First-principles data

C<sub>10</sub>H<sub>6</sub>O<sub>6</sub> [C2/c, monoclinic] / HSE06+D3 / d<sub>min</sub>(H–first shell): 1.009 Å / d<sub>max</sub> from H to its first coordination shell: 1.077 Å